Compound	Case	Method	Remark	Energy relative to AbC AccA stacking [meV per unit cell]	Perpendicular distance between facing atomic planes of neighbouring layers [Å]	Potential step (top vacuum minus bottom vacuum) [mV]
bilayer of GaSe-type GaInS2 (S-Ga-In-S from the bottom) on SnSe2 in AbC CbbC stacking	stacking sequence read from the bottom up, capital letters denote anions, lattice-matched by strain	DFT (LDA)	not checked against measurements	63.06	3.666	-240.0